Mo(cyclo[CCHCHCHCH])(CO)2(NO) adsorbed on Mo(321) by rev-vdW-DF2 => d_max(C-O) within the adsorbate 1.32 Å, molybdenum–oxygen bond length in the adsorbate 2.18 Å, molybdenum–nitrogen bond length in the adsorbate 2.11 Å, nitrogen–oxygen bond length in the adsorbate 1.37 Å